DFT results

WC predicts that V_Ir× in Li₂IrIn [#216] (32-atom cell) has an electronic DOS in a window of about ±0.4 eV centered on the Fermi energy of 0.346 states/eV per atom.
DFT-LDA gives V substituting for W in NbWSe4 [P-6m2] (1 in 4) (remark: doubtful) an electronic DOS in a window of about ±0.4 eV centered on the Fermi energy of 0.529 states/eV per atom.
DFT (r2SCAN) predicts that Mg_Li in LiHg₃ [#194] (under +1.2% of biaxial strain in the (0001) plane, 25% Mg) (remark: doubtful) has an electronic DOS in a window of about ±0.4 eV centered on the Fermi energy of 0.259 states/eV per atom.
DFT (r2SCAN) gives V_W× in cubic Laves phase ZrW₂ (24-atom cell) an electronic DOS in a window of about ±0.4 eV centered on the Fermi energy of 0.696 states/eV per atom.
DFT (PBEsol) predicts that Cl_O in cubic ReO₃ (1 in 24) (remark: doubtful) has an electronic DOS in a window of about ±0.4 eV centered on the Fermi energy of 0.286 states/eV per atom.
PBE+D3(BJ) predicts that VW₂NbS₈ [#25] has an electronic DOS in a window of about ±0.4 eV centered on the Fermi energy of 0.334 states/eV per atom, a spin polarisation near the Fermi level of -10.95 % and a largest single-site spin moment (m_max) of 0.566 μ_B.
DFT (r2SCAN) gives Ga_Si (next to 1 Si) in Ba₅Si₃ [#130] (1 in 12) an electronic DOS in a window of about ±0.4 eV centered on the Fermi energy of 0.551 states/eV per atom.
DFT (r2SCAN) gives Pt_Ge× (site 2 of 3) in Pt₈Ge₃Si₅ [#8] (32-atom cell) an electronic DOS in a window of about ±0.4 eV centered on the Fermi energy of 0.237 states/eV per atom.
DFT-LDA gives Zr₂InC MAX phase an electronic DOS in a window of about ±0.4 eV centered on the Fermi energy of 0.333 states/eV per atom.
WC gives Fe₂RuCo₃Ni₆ [#8] an electronic DOS in a window of about ±0.4 eV centered on the Fermi energy of 1.413 states/eV per atom, a spin polarisation near the Fermi level of -29.20 % and a largest single-site spin moment (m_max) of 1.923 μ_B.
optB88-vdW predicts that 1T-TiSe2 [P-3m1] has an electronic DOS in a window of about ±0.4 eV centered on the Fermi energy of 0.352 states/eV per atom.
DFT (PBEsol) gives Ge_Si in NiSi₂ [#225] (1 in 16) an electronic DOS in a window of about ±0.4 eV centered on the Fermi energy of 0.294 states/eV per atom.
DFT (r2SCAN) gives Mn_Au× in AuMn [#221] (32-atom cell) an electronic DOS in a window of about ±0.4 eV centered on the Fermi energy of 0.486 states/eV per atom, a spin polarisation near the Fermi level of -8.65 %, a total magnetic moment per cell of 4.38 μ_B and a largest single-site spin moment (m_max) of 4.108 μ_B.
DFT (PBEsol) predicts that Pb_Hg (8-fold site) in Li₄MgHg₂Ge [#160] (1 in 8) has an electronic DOS in a window of about ±0.4 eV centered on the Fermi energy of 0.230 states/eV per atom.
DFT (PBE) gives a neutral N vacancy in Ti3CN2 [P-3m1] (24-atom cell) an electronic DOS in a window of about ±0.4 eV centered on the Fermi energy of 0.376 states/eV per atom.
revTPSS gives Ru₄AsP [#99] an electronic DOS in a window of about ±0.4 eV centered on the Fermi energy of 1.016 states/eV per atom.
DFT (PBE) predicts that W3GeSi5 [Cm] has an electronic DOS in a window of about ±0.4 eV centered on the Fermi energy of 0.151 states/eV per atom.
WC gives Al₄N₃P [#156] an electronic DOS in a window of about ±0.4 eV centered on the Fermi energy of 0.074 states/eV per atom.
WC gives P_C in Na₅C₃N₆ [#229] (1 in 6) (remark: doubtful) an electronic DOS in a window of about ±0.4 eV centered on the Fermi energy of 0.212 states/eV per atom.
DFT (r2SCAN) predicts that a neutral O interstitial in MoAl2 [P4/mmm] (36-atom cell) has an electronic DOS in a window of about ±0.4 eV centered on the Fermi energy of 0.379 states/eV per atom.
DFT (PBEsol) gives Ca3SiGe5 [R3] an electronic DOS in a window of about ±0.4 eV centered on the Fermi energy of 0.147 states/eV per atom.
DFT (PBEsol) gives Sn₂PbSi₂Ge₅ [#5] an electronic DOS in a window of about ±0.4 eV centered on the Fermi energy of 0.060 states/eV per atom and an alloy formation enthalpy from the C2 parent compounds Sn₂Si₃Ge₅ and Sn₂Pb₃Ge₅ of 9.230 meV atom⁻¹.
RPBE gives ZnPb₃ [#221] (remark: doubtful) an electronic DOS in a window of about ±0.4 eV centered on the Fermi energy of 0.525 states/eV per atom.
WC gives Zr₃NbC₄ [#166] an electronic DOS in a window of about ±0.4 eV centered on the Fermi energy of 0.253 states/eV per atom.
DFT (PBEsol) predicts that Sn_Ga in Zr₂Fe₃Ga [#194] (1 in 6) has an electronic DOS in a window of about ±0.4 eV centered on the Fermi energy of 0.712 states/eV per atom, a spin polarisation near the Fermi level of 0.92 %, a total magnetic moment per cell of 21.35 μ_B and a largest single-site spin moment (m_max) of 1.518 μ_B.
DFT (PBE) gives WB [#15] an electronic DOS in a window of about ±0.4 eV centered on the Fermi energy of 0.314 states/eV per atom.
DFT (r2SCAN) gives Sn_Si (site 5 of 7) in MoCoNi₃Si₇ [#160] (1 in 21) an electronic DOS in a window of about ±0.4 eV centered on the Fermi energy of 0.407 states/eV per atom.
DFT (r2SCAN) gives Pd_Pt× in PtPdSi [#216] (24-atom cell) (remark: doubtful) an electronic DOS in a window of about ±0.4 eV centered on the Fermi energy of 0.368 states/eV per atom.
revPBE gives InAg₂AuO₂ [#11] an electronic DOS in a window of about ±0.4 eV centered on the Fermi energy of 0.140 states/eV per atom.
vdW-DF2 gives Sb_W (site 2 of 2) in W₃HfS₈ [#187] (1 in 9) an electronic DOS in a window of about ±0.4 eV centered on the Fermi energy of 0.203 states/eV per atom.
SCAN gives a neutral S-on-Se antisite in TaMoS2Se2 [P-6m2] (24-atom cell) (remark: doubtful) an electronic DOS in a window of about ±0.4 eV centered on the Fermi energy of 0.369 states/eV per atom.
DFT (PBE) predicts that Ta2Nb2C3 [Cm] has an electronic DOS in a window of about ±0.4 eV centered on the Fermi energy of 0.350 states/eV per atom.